r2SCAN+rVV10 run on V2CS2 (R-3m) finished: CIELAB lightness L* = 74, a* value = 0.00, CIE 1976 b* coordinate = 7, CIELAB chroma C* = 7
r2SCAN+rVV10 run on BiCmI6 (C2) finished: ΔHf = -1.01 eV/atom
r²SCAN run on Co₃Zr₂ (Immm) finished: Zr 4d projected DOS at the Fermi level (states/eV per Zr atom) = 0.86, Co 3d projected DOS at the Fermi level (states/eV per Co atom) = 0.70
r²SCAN run on AlPd₄Sc₂La (R3̄m) finished: 450 nm reflectance = 40 %, 550 nm reflectance = 47 %, 633 nm reflectance = 63 %, 650 nm reflectance = 66 %
r2SCAN shifted to the HSE06 gap run on BaNa₆O₄ (P4₂/nmc) finished: refractive index perpendicular to the c axis at 589 nm = 1.77, n (E ∥ c, λ = 589 nm) = 1.75
r2SCAN+rVV10 run on SrS₂ (Immm) finished: energy above the ground-state hull = 76 meV atom⁻¹, energy of cohesion = 4.28 eV/atom, mass density = 3.19 g/cm³
r2SCAN with spin–orbit coupling run on In₂Te₂S (C2/m) finished: VB spin splitting = 0.00 meV, k-linear spin-splitting coefficient of the valence band = 0.00 eV Å, spin-splitting energy ΔE (CB) = 0.00 meV, spin-splitting coefficient α for conduction electrons = 0.00 eV Å
r²SCAN run on Au₅Cu₆Si (Immm) finished: ε2^inter(3 eV) = 7.7, ε2^inter(5 eV) = 5.7